Relaxed structures from a DFT study of As on Ge's site next to a vacancy of Ge in Ge (Fd-3m)

They can include metastable forms and reference structures, such as a clean host or a free molecule. Learned potentials proposed many of the starting structures, and made any amorphous part.

A periodic cell (AsGe214, net moment 1 μB), relaxed in HSE06:
215
Lattice="-16.9712 0.0001 0 -0.0001 16.9732 0 0 0 -16.9735" pbc="T T T"
Ge -16.264 0.708 -16.268
Ge -10.606 0.717 -16.267
Ge -4.95 0.704 -16.264
Ge -7.765 3.549 -16.256
Ge -2.126 3.542 -16.262
Ge -13.459 3.56 -16.273
Ge -16.349 6.412 -16.273
Ge -10.609 6.37 -16.266
Ge -13.45 9.194 -16.275
Ge -7.759 9.187 -16.254
Ge -16.28 12.024 -16.349
Ge -10.605 12.015 -16.267
Ge -7.767 14.84 -16.265
Ge -13.434 14.852 -16.272
Ge -2.119 14.852 -16.269
Ge -4.904 6.38 -16.237
Ge -4.899 11.981 -16.239
Ge -1.058 7.863 -15.134
Ge -3.436 10.454 -14.951
Ge -12.038 2.134 -14.857
Ge -0.714 2.119 -14.857
Ge -14.893 4.984 -14.864
Ge -12.031 7.785 -14.859
Ge -14.907 10.597 -14.894
Ge -9.188 10.601 -14.853
Ge -12.035 13.422 -14.86
Ge -0.715 13.41 -14.876
Ge -14.854 16.261 -14.857
Ge -9.201 16.254 -14.853
Ge -3.535 16.264 -14.853
Ge -6.377 2.104 -14.847
Ge -3.57 4.907 -14.818
Ge -9.199 4.952 -14.849
Ge -6.36 7.761 -14.832
Ge -6.342 13.423 -14.847
Ge -16.438 9.174 -13.602
Ge -13.461 6.377 -13.454
Ge -2.15 6.38 -13.484
Ge -4.932 9.196 -13.455
Ge -13.471 12.005 -13.461
Ge -2.149 11.981 -13.488
Ge -16.271 14.834 -13.456
Ge -13.443 0.709 -13.444
Ge -7.794 0.696 -13.434
Ge -2.123 0.704 -13.437
Ge -16.276 3.544 -13.448
Ge -10.62 3.541 -13.439
Ge -4.973 3.498 -13.414
Ge -7.787 6.359 -13.428
Ge -10.611 9.191 -13.442
Ge -7.773 12.017 -13.442
Ge -10.619 14.838 -13.442
Ge -4.951 14.853 -13.436
Ge -0.72 4.969 -12.051
Ge -14.944 7.795 -12.117
Ge -0.729 10.6 -12.058
Ge -14.857 2.128 -12.031
Ge -9.203 2.124 -12.022
Ge -3.54 2.104 -12.01
Ge -6.373 4.942 -12.014
Ge -12.039 4.962 -12.029
Ge -9.199 7.779 -12.02
Ge -3.555 7.761 -12.028
Ge -12.042 10.604 -12.041
Ge -6.358 10.606 -12.029
Ge -14.858 13.43 -12.034
Ge -9.195 13.431 -12.028
Ge -3.54 13.423 -12.044
Ge -12.026 16.265 -12.03
Ge -6.37 16.264 -12.017
Ge -0.709 16.255 -12.034
Ge -13.488 9.19 -10.661
Ge -16.27 0.709 -10.619
Ge -10.612 0.705 -10.61
Ge -4.954 0.696 -10.592
Ge -13.444 3.542 -10.614
Ge -7.787 3.534 -10.6
Ge -2.132 3.55 -10.623
Ge -16.283 6.378 -10.633
Ge -10.619 6.368 -10.608
Ge -4.959 6.359 -10.6
Ge -7.776 9.19 -10.611
Ge -2.133 9.187 -10.628
Ge -16.273 12.007 -10.631
Ge -10.615 12.014 -10.618
Ge -4.946 12.017 -10.614
Ge -13.441 14.848 -10.619
Ge -7.781 14.843 -10.606
Ge -2.123 14.84 -10.62
Ge -12.024 2.126 -9.198
Ge -6.365 2.124 -9.184
Ge -0.71 2.134 -9.205
Ge -14.858 4.966 -9.208
Ge -9.199 4.955 -9.188
Ge -3.539 4.952 -9.188
Ge -12.048 7.786 -9.214
Ge -6.367 7.779 -9.187
Ge -0.717 7.785 -9.202
Ge -14.859 10.604 -9.207
Ge -9.192 10.607 -9.195
Ge -3.534 10.601 -9.198
Ge -12.02 13.437 -9.204
Ge -6.36 13.431 -9.192
Ge -0.711 13.424 -9.208
Ge -14.852 16.269 -9.205
Ge -9.192 16.266 -9.195
Ge -3.535 16.254 -9.186
Ge -13.437 0.71 -7.786
Ge -7.776 0.705 -7.774
Ge -2.121 0.717 -7.78
Ge -10.609 3.537 -7.778
Ge -4.948 3.541 -7.766
Ge -16.269 3.553 -7.785
Ge -13.443 6.372 -7.782
Ge -7.779 6.368 -7.768
Ge -2.122 6.37 -7.778
Ge -16.269 9.193 -7.784
Ge -10.607 9.192 -7.779
Ge -4.946 9.191 -7.775
Ge -13.432 12.018 -7.794
Ge -7.769 12.014 -7.771
Ge -2.121 12.015 -7.781
Ge -16.265 14.848 -7.798
Ge -10.604 14.85 -7.782
Ge -4.945 14.838 -7.767
Ge -14.848 2.134 -6.376
Ge -9.188 2.126 -6.362
Ge -12.018 4.96 -6.368
Ge -0.707 4.967 -6.354
Ge -14.855 7.785 -6.361
Ge -3.529 7.785 -6.356
Ge -12.02 10.611 -6.367
Ge -0.706 10.606 -6.363
Ge -14.841 13.442 -6.384
Ge -9.183 13.437 -6.366
Ge -3.527 13.422 -6.351
Ge -12.016 16.271 -6.371
Ge -6.357 16.265 -6.36
Ge -0.703 16.265 -6.377
Ge -3.531 2.134 -6.348
Ge -6.358 4.962 -6.348
Ge -9.172 7.786 -6.339
Ge -6.346 10.604 -6.345
Ge -16.26 0.712 -4.968
Ge -13.432 3.544 -4.954
Ge -16.253 12.034 -4.969
Ge -10.592 12.018 -4.954
Ge -13.427 14.853 -4.96
Ge -2.116 14.852 -4.952
Ge -10.601 0.71 -4.949
Ge -4.943 0.708 -4.943
Ge -7.773 3.542 -4.942
Ge -2.114 3.559 -4.927
Ge -16.267 6.383 -4.929
Ge -10.604 6.372 -4.943
Ge -4.934 6.377 -4.925
Ge -13.438 9.198 -4.948
Ge -7.726 9.19 -4.898
Ge -2.112 9.194 -4.936
Ge -4.926 12.005 -4.915
Ge -7.768 14.848 -4.946
Ge -14.834 16.284 -3.552
Ge -12.01 2.134 -3.538
Ge -6.356 2.128 -3.529
Ge -0.704 2.115 -3.543
Ge -14.85 4.953 -3.536
Ge -9.178 4.966 -3.528
Ge -3.524 4.984 -3.493
Ge -12.026 7.785 -3.531
Ge -0.709 7.798 -3.495
Ge -14.844 10.634 -3.542
Ge -9.179 10.604 -3.527
Ge -3.494 10.597 -3.479
Ge -12.003 13.442 -3.545
Ge -6.353 13.43 -3.528
Ge -0.675 13.455 -3.546
Ge -9.181 16.269 -3.534
Ge -3.53 16.261 -3.532
Ge -6.27 7.794 -3.442
Ge -13.418 0.712 -2.126
Ge -7.768 0.709 -2.115
Ge -2.119 0.708 -2.122
Ge -16.252 3.516 -2.134
Ge -4.939 3.544 -2.109
Ge -10.602 3.553 -2.116
Ge -13.457 6.383 -2.119
Ge -7.754 6.378 -2.103
Ge -10.603 9.193 -2.117
Ge -16.282 9.272 -2.104
Ge -13.417 12.034 -2.133
Ge -7.756 12.007 -2.112
Ge -2.039 12.024 -2.106
Ge -10.589 14.848 -2.121
Ge -4.931 14.834 -2.115
Ge -16.248 14.88 -2.138
Ge -2.115 6.411 -2.037
Ge -4.785 9.173 -1.948
Ge -14.843 2.115 -0.71
Ge -9.182 2.134 -0.704
Ge -3.531 2.119 -0.701
Ge -0.69 4.925 -0.724
Ge -12.032 4.967 -0.708
Ge -6.336 4.969 -0.694
Ge -14.891 7.798 -0.706
Ge -9.185 7.785 -0.698
Ge -12.024 10.607 -0.709
Ge -6.329 10.6 -0.685
Ge -9.179 13.424 -0.704
Ge -3.511 13.41 -0.699
Ge -14.84 13.455 -0.74
Ge -12.009 16.265 -0.712
Ge -6.353 16.255 -0.706
Ge -0.705 16.267 -0.71
As -0.836 10.495 -0.579
Ge -3.254 7.863 -0.357

A periodic cell (AsGe214, net moment 1 μB), relaxed in HSE06:
215
Lattice="-16.9712 0.0001 0 -0.0001 16.9732 0 0 0 -16.9735" pbc="T T T"
Ge -2.472 3.454 -16.548
Ge -4.85 0.864 -16.367
Ge -16.321 0.72 -16.309
Ge -10.602 0.716 -16.269
Ge -13.445 3.532 -16.274
Ge -16.307 6.333 -16.279
Ge -10.612 6.365 -16.264
Ge -13.452 9.183 -16.272
Ge -7.792 9.213 -16.262
Ge -2.128 9.198 -16.272
Ge -16.268 12.03 -16.272
Ge -10.615 12.036 -16.268
Ge -4.949 12.026 -16.268
Ge -13.449 14.869 -16.275
Ge -7.756 14.868 -16.263
Ge -2.129 14.881 -16.291
Ge -7.774 3.555 -16.247
Ge -4.984 6.41 -16.233
Ge -0.881 2.143 -15.017
Ge -12.025 2.126 -14.857
Ge -6.346 2.121 -14.87
Ge -14.875 4.94 -14.869
Ge -3.564 4.937 -14.898
Ge -12.034 7.776 -14.854
Ge -0.719 7.773 -14.863
Ge -14.857 10.609 -14.859
Ge -3.537 10.613 -14.852
Ge -6.365 13.437 -14.851
Ge -12.033 13.452 -14.858
Ge -0.714 13.456 -14.871
Ge -14.885 16.285 -14.876
Ge -9.187 16.273 -14.857
Ge -3.563 16.309 -14.904
Ge -9.201 4.958 -14.843
Ge -6.387 7.819 -14.83
Ge -9.209 10.621 -14.849
Ge -13.455 0.714 -13.456
Ge -2.143 0.716 -13.473
Ge -16.358 3.523 -13.532
Ge -2.134 6.348 -13.466
Ge -4.954 14.868 -13.46
Ge -7.772 0.711 -13.445
Ge -10.613 3.538 -13.435
Ge -4.969 3.555 -13.442
Ge -13.453 6.356 -13.444
Ge -7.787 6.375 -13.429
Ge -16.271 9.189 -13.446
Ge -10.617 9.193 -13.437
Ge -4.954 9.213 -13.425
Ge -13.44 12.025 -13.445
Ge -7.784 12.026 -13.432
Ge -2.123 12.035 -13.449
Ge -16.272 14.861 -13.449
Ge -10.609 14.86 -13.443
Ge -14.902 2.127 -12.076
Ge -9.19 2.127 -12.026
Ge -3.547 2.13 -12.043
Ge -12.033 4.949 -12.023
Ge -0.725 4.939 -12.048
Ge -6.373 4.958 -12.015
Ge -14.858 7.776 -12.029
Ge -9.201 7.783 -12.015
Ge -3.546 7.768 -12.038
Ge -12.026 10.612 -12.026
Ge -6.368 10.621 -12.008
Ge -0.713 10.608 -12.034
Ge -14.855 13.442 -12.034
Ge -9.195 13.447 -12.021
Ge -3.537 13.451 -12.035
Ge -12.029 16.276 -12.033
Ge -6.36 16.273 -12.029
Ge -0.716 16.283 -12.046
Ge -16.273 0.713 -10.622
Ge -10.606 0.71 -10.61
Ge -4.948 0.716 -10.613
Ge -13.462 3.531 -10.629
Ge -7.782 3.538 -10.602
Ge -2.131 3.532 -10.617
Ge -16.272 6.352 -10.623
Ge -10.613 6.362 -10.603
Ge -4.953 6.365 -10.603
Ge -13.439 9.192 -10.613
Ge -7.779 9.193 -10.599
Ge -2.124 9.183 -10.62
Ge -16.266 12.021 -10.62
Ge -10.606 12.024 -10.61
Ge -4.949 12.036 -10.601
Ge -13.434 14.853 -10.619
Ge -7.774 14.86 -10.607
Ge -2.125 14.866 -10.623
Ge -12.021 2.125 -9.194
Ge -6.36 2.126 -9.191
Ge -0.711 2.124 -9.199
Ge -14.857 4.945 -9.197
Ge -9.193 4.949 -9.183
Ge -3.536 4.947 -9.193
Ge -12.023 7.78 -9.193
Ge -6.362 7.776 -9.181
Ge -0.712 7.764 -9.2
Ge -14.851 10.607 -9.201
Ge -9.19 10.612 -9.189
Ge -3.535 10.6 -9.195
Ge -12.018 13.44 -9.198
Ge -0.708 13.442 -9.213
Ge -6.359 13.452 -9.182
Ge -14.846 16.272 -9.21
Ge -9.183 16.276 -9.187
Ge -3.535 16.275 -9.197
Ge -13.434 0.707 -7.782
Ge -7.76 0.713 -7.76
Ge -2.119 0.711 -7.778
Ge -16.269 3.532 -7.776
Ge -10.586 3.531 -7.754
Ge -4.943 3.532 -7.771
Ge -13.432 6.358 -7.783
Ge -7.772 6.356 -7.763
Ge -2.121 6.35 -7.769
Ge -16.262 9.183 -7.792
Ge -10.603 9.192 -7.777
Ge -4.945 9.183 -7.764
Ge -13.43 12.019 -7.786
Ge -7.771 12.025 -7.776
Ge -2.117 12.025 -7.792
Ge -16.255 14.848 -7.799
Ge -10.597 14.853 -7.782
Ge -4.941 14.869 -7.766
Ge -14.852 2.119 -6.363
Ge -3.526 2.123 -6.351
Ge -12.018 4.945 -6.358
Ge -14.846 7.773 -6.37
Ge -9.187 7.776 -6.357
Ge -12.015 10.607 -6.364
Ge -6.357 10.609 -6.358
Ge -0.703 10.606 -6.383
Ge -14.841 13.438 -6.375
Ge -9.182 13.442 -6.361
Ge -3.53 13.438 -6.367
Ge -12.006 16.272 -6.369
Ge -0.696 16.256 -6.384
Ge -9.14 2.127 -6.313
Ge -6.348 4.94 -6.34
Ge -0.71 4.934 -6.345
Ge -3.529 7.758 -6.342
Ge -6.34 16.285 -6.33
Ge -16.257 0.683 -4.958
Ge -16.264 6.365 -4.951
Ge -13.424 9.183 -4.953
Ge -2.118 9.202 -4.959
Ge -16.248 12.006 -4.967
Ge -13.417 14.848 -4.96
Ge -2.089 14.836 -4.962
Ge -10.593 0.713 -4.942
Ge -4.908 0.72 -4.894
Ge -13.44 3.532 -4.946
Ge -7.684 3.522 -4.857
Ge -2.122 3.519 -4.91
Ge -4.938 6.333 -4.908
Ge -10.592 6.351 -4.943
Ge -7.77 9.189 -4.944
Ge -10.595 12.021 -4.949
Ge -4.944 12.029 -4.947
Ge -7.768 14.861 -4.943
Ge -0.691 13.411 -3.553
Ge -0.725 2.046 -3.519
Ge -12.017 2.124 -3.533
Ge -14.871 4.934 -3.534
Ge -9.168 4.939 -3.518
Ge -3.529 4.905 -3.452
Ge -12.016 7.765 -3.532
Ge -6.353 7.773 -3.525
Ge -0.695 7.801 -3.549
Ge -14.832 10.606 -3.541
Ge -9.182 10.608 -3.53
Ge -3.534 10.609 -3.537
Ge -12.003 13.443 -3.536
Ge -6.345 13.456 -3.53
Ge -14.831 16.257 -3.548
Ge -9.17 16.283 -3.528
Ge -3.453 16.266 -3.521
Ge -6.199 2.143 -3.363
Ge -16.254 14.836 -2.155
Ge -13.438 0.711 -2.124
Ge -7.743 0.716 -2.101
Ge -16.305 3.519 -2.121
Ge -10.599 3.532 -2.113
Ge -7.75 6.348 -2.109
Ge -13.446 6.35 -2.123
Ge -2.104 6.392 -2.139
Ge -16.257 9.202 -2.125
Ge -10.596 9.183 -2.119
Ge -4.945 9.198 -2.116
Ge -13.423 12.026 -2.127
Ge -7.767 12.036 -2.121
Ge -2.119 12.023 -2.125
Ge -10.593 14.866 -2.119
Ge -4.926 14.881 -2.115
As -2.25 0.822 -1.994
Ge -4.668 3.454 -1.772
Ge -0.723 16.266 -0.79
Ge -14.864 2.123 -0.717
Ge -9.173 2.13 -0.696
Ge -12.023 4.947 -0.707
Ge -6.318 4.937 -0.679
Ge -0.792 4.905 -0.714
Ge -14.873 7.758 -0.715
Ge -9.179 7.768 -0.698
Ge -3.54 7.775 -0.704
Ge -12.02 10.6 -0.708
Ge -6.364 10.613 -0.706
Ge -0.707 10.609 -0.71
Ge -14.848 13.438 -0.713
Ge -3.533 13.439 -0.71
Ge -9.181 13.451 -0.706
Ge -12.019 16.275 -0.709
Ge -6.313 16.309 -0.681

A periodic cell (AsGe214, charge -2, net moment 1 μB), relaxed in HSE06:
215
Lattice="-16.9712 0.0001 0 -0.0001 16.9732 0 0 0 -16.9735" pbc="T T T"
Ge -2.447 3.363 -16.562
Ge -4.692 0.997 -16.525
Ge -16.323 0.73 -16.285
Ge -10.593 0.715 -16.269
Ge -13.446 3.533 -16.27
Ge -16.296 6.338 -16.287
Ge -10.605 6.361 -16.264
Ge -13.445 9.189 -16.271
Ge -7.783 9.2 -16.264
Ge -2.129 9.188 -16.271
Ge -16.274 12.032 -16.268
Ge -10.61 12.032 -16.269
Ge -4.95 12.033 -16.266
Ge -13.446 14.866 -16.27
Ge -7.751 14.876 -16.279
Ge -2.154 14.903 -16.267
Ge -7.741 3.535 -16.246
Ge -4.967 6.361 -16.249
Ge -0.854 2.174 -14.978
Ge -12.022 2.123 -14.857
Ge -6.294 2.053 -14.923
Ge -14.874 4.944 -14.861
Ge -9.184 4.943 -14.857
Ge -3.521 4.896 -14.919
Ge -12.029 7.774 -14.855
Ge -0.716 7.765 -14.86
Ge -14.858 10.609 -14.857
Ge -9.2 10.614 -14.851
Ge -3.538 10.611 -14.855
Ge -12.029 13.447 -14.855
Ge -0.723 13.465 -14.874
Ge -14.883 16.284 -14.875
Ge -9.179 16.269 -14.853
Ge -3.63 16.352 -14.932
Ge -6.368 7.79 -14.848
Ge -6.368 13.447 -14.849
Ge -13.452 0.712 -13.452
Ge -7.754 0.727 -13.462
Ge -2.148 0.705 -13.492
Ge -16.332 3.514 -13.505
Ge -4.97 3.535 -13.476
Ge -2.144 6.335 -13.472
Ge -4.938 14.876 -13.465
Ge -10.606 3.537 -13.438
Ge -13.448 6.355 -13.445
Ge -7.78 6.366 -13.436
Ge -16.274 9.188 -13.447
Ge -10.612 9.191 -13.439
Ge -4.953 9.2 -13.433
Ge -13.441 12.026 -13.443
Ge -7.779 12.025 -13.437
Ge -2.126 12.037 -13.448
Ge -16.276 14.862 -13.446
Ge -10.606 14.861 -13.444
Ge -14.885 2.13 -12.058
Ge -3.544 2.127 -12.056
Ge -9.184 2.117 -12.032
Ge -12.027 4.947 -12.026
Ge -6.36 4.942 -12.032
Ge -0.72 4.942 -12.046
Ge -14.857 7.776 -12.029
Ge -9.195 7.778 -12.022
Ge -3.537 7.765 -12.038
Ge -12.025 10.61 -12.026
Ge -6.365 10.614 -12.016
Ge -0.714 10.61 -12.034
Ge -14.857 13.444 -12.032
Ge -9.193 13.444 -12.023
Ge -3.545 13.451 -12.035
Ge -12.027 16.273 -12.031
Ge -6.364 16.269 -12.037
Ge -0.727 16.287 -12.048
Ge -16.275 0.711 -10.622
Ge -10.605 0.712 -10.611
Ge -4.948 0.715 -10.623
Ge -13.452 3.531 -10.622
Ge -7.778 3.536 -10.61
Ge -2.133 3.53 -10.623
Ge -16.273 6.354 -10.621
Ge -10.609 6.361 -10.607
Ge -4.953 6.361 -10.611
Ge -13.439 9.192 -10.612
Ge -7.778 9.191 -10.604
Ge -2.127 9.187 -10.617
Ge -16.269 12.024 -10.617
Ge -10.606 12.025 -10.61
Ge -4.948 12.032 -10.606
Ge -13.437 14.855 -10.615
Ge -7.772 14.861 -10.61
Ge -2.126 14.863 -10.622
Ge -12.022 2.124 -9.194
Ge -6.359 2.123 -9.194
Ge -0.714 2.125 -9.199
Ge -14.856 4.947 -9.197
Ge -9.19 4.947 -9.189
Ge -3.536 4.945 -9.195
Ge -12.022 7.778 -9.194
Ge -6.361 7.774 -9.187
Ge -0.712 7.768 -9.198
Ge -14.853 10.608 -9.198
Ge -9.19 10.61 -9.191
Ge -3.537 10.606 -9.195
Ge -12.02 13.441 -9.196
Ge -6.361 13.447 -9.187
Ge -0.712 13.444 -9.206
Ge -14.852 16.273 -9.204
Ge -9.185 16.273 -9.189
Ge -3.538 16.275 -9.198
Ge -13.437 0.709 -7.779
Ge -7.764 0.712 -7.763
Ge -2.125 0.714 -7.776
Ge -16.271 3.535 -7.776
Ge -10.594 3.53 -7.764
Ge -4.946 3.533 -7.77
Ge -13.435 6.36 -7.78
Ge -7.772 6.355 -7.768
Ge -2.123 6.354 -7.77
Ge -16.266 9.187 -7.786
Ge -10.603 9.192 -7.777
Ge -4.946 9.188 -7.77
Ge -13.434 12.022 -7.782
Ge -7.773 12.026 -7.775
Ge -2.122 12.028 -7.784
Ge -16.262 14.852 -7.79
Ge -10.601 14.855 -7.778
Ge -4.947 14.866 -7.769
Ge -14.854 2.121 -6.361
Ge -12.018 4.947 -6.359
Ge -14.851 7.774 -6.365
Ge -9.187 7.776 -6.359
Ge -3.536 7.766 -6.35
Ge -12.017 10.608 -6.362
Ge -6.359 10.609 -6.357
Ge -0.708 10.608 -6.373
Ge -14.846 13.44 -6.369
Ge -9.184 13.444 -6.358
Ge -3.534 13.444 -6.36
Ge -12.012 16.273 -6.363
Ge -0.704 16.263 -6.374
Ge -9.158 2.13 -6.33
Ge -3.531 2.124 -6.344
Ge -6.355 4.944 -6.341
Ge -0.716 4.933 -6.343
Ge -6.341 16.284 -6.332
Ge -2.12 9.196 -4.953
Ge -16.257 12.015 -4.958
Ge -13.426 14.852 -4.953
Ge -16.266 0.697 -4.949
Ge -10.594 0.711 -4.941
Ge -4.932 0.73 -4.892
Ge -13.439 3.535 -4.944
Ge -7.711 3.513 -4.883
Ge -2.137 3.535 -4.903
Ge -4.929 6.338 -4.919
Ge -16.269 6.364 -4.947
Ge -10.595 6.354 -4.942
Ge -13.43 9.187 -4.949
Ge -7.77 9.188 -4.941
Ge -10.599 12.024 -4.946
Ge -4.948 12.032 -4.941
Ge -7.771 14.862 -4.939
Ge -2.107 14.854 -4.945
Ge -12.016 2.125 -3.53
Ge -0.733 2.063 -3.511
Ge -14.872 4.933 -3.528
Ge -9.17 4.942 -3.524
Ge -12.018 7.768 -3.531
Ge -6.356 7.765 -3.528
Ge -0.71 7.785 -3.534
Ge -14.842 10.608 -3.536
Ge -9.182 10.61 -3.53
Ge -3.536 10.608 -3.533
Ge -12.01 13.444 -3.532
Ge -0.701 13.424 -3.543
Ge -6.342 13.465 -3.52
Ge -14.842 16.263 -3.54
Ge -9.168 16.287 -3.517
Ge -3.474 16.288 -3.501
Ge -6.238 2.174 -3.39
Ge -3.578 4.896 -3.448
Ge -13.44 0.714 -2.118
Ge -7.725 0.705 -2.096
Ge -16.312 3.536 -2.106
Ge -10.593 3.53 -2.111
Ge -7.744 6.335 -2.1
Ge -13.445 6.354 -2.121
Ge -2.111 6.355 -2.132
Ge -16.262 9.197 -2.123
Ge -10.599 9.187 -2.117
Ge -4.945 9.188 -2.114
Ge -13.432 12.028 -2.122
Ge -7.768 12.037 -2.118
Ge -2.126 12.027 -2.118
Ge -16.27 14.854 -2.137
Ge -10.594 14.863 -2.118
Ge -4.95 14.903 -2.089
As -2.263 0.854 -1.981
Ge -4.655 3.363 -1.797
Ge -0.743 16.288 -0.77
Ge -14.871 2.124 -0.712
Ge -9.16 2.127 -0.699
Ge -12.021 4.945 -0.707
Ge -6.297 4.896 -0.722
Ge -0.795 4.896 -0.665
Ge -14.865 7.767 -0.707
Ge -9.178 7.765 -0.706
Ge -3.538 7.758 -0.705
Ge -12.021 10.606 -0.706
Ge -6.361 10.611 -0.706
Ge -0.711 10.608 -0.707
Ge -14.856 13.445 -0.71
Ge -9.181 13.451 -0.698
Ge -3.536 13.454 -0.707
Ge -12.017 16.275 -0.706
Ge -6.284 16.352 -0.613
